Calculated properties

B at the Σ5 (001) twist grain boundary in fcc Rh, 0.72 nm² per solute atom
functional: DFT-r2SCAN
remark: not checked against measurements
solute energy at the most stable free-surface site on either side of the fracture, relative to interstitial solution in bulk Rh (negative = segregates): -1.26 eV

boron at the coincidence-lattice interface of rhodium (111) with the oxygen-terminated (0001) face of α-quartz SiO₂, 0.81 nm² of interface per solute atom, surface cell ratio 13:4, relative rotation 13.9°, residual SiO₂ strain -1.5% / -1.5%
functional: DFT-r2SCAN
remark: not checked against measurements; an idealized interface, with no sites tried inside the SiO2; the host has moments that may be an artifact; the fracture surfaces are metastable; the bare oxygen-rich face may have a lower form
bulk-to-free-surface segregation energy of an interstitial solute in rhodium, onto the Rh fracture surface (negative ⇒ segregation favoured): -0.92 eV